We ran PBEsol on the Cr2Mn3Al(110) surface [P4/mmm] (4.0 Å film) (remark: doubtful) and found that its magnetization M is 0.46 Bohr magnetons per atom.
We ran r²SCAN on the RbVBr3(10-10) surface [P63/mmc] (6.3 Å film) and found that its magnetization M is 0.60 Bohr magnetons per atom.
We ran PBEsol on MnBe5Te6 [Cm] and found that its magnetization M is 0.42 Bohr magnetons per atom.
We ran PBEsol on Co2Pd2Ni3 [Imm2] and found that its magnetization M is 0.89 Bohr magnetons per atom.
We ran LDA on a nanosheet of Nb3VTe8 [R-3m] (3 layers) (remark: not the ground state) and found that its magnetization M is 0.12 Bohr magnetons per atom.
When Mn4Al3Zn [I4/mmm] is calculated with SOGGA, the magnetization M is 1.28 Bohr magnetons per atom.
When the WCrO4(010) surface [Cmmm] (10.0 Å film) is calculated with HSE06 (remark: not the ground state), the magnetization M is 0.61 Bohr magnetons per atom.
When the (100) surface of VFePtPd [I-4m2] (3.8 Å film) is calculated with HSE12s, the magnetization M is 1.71 Bohr magnetons per atom.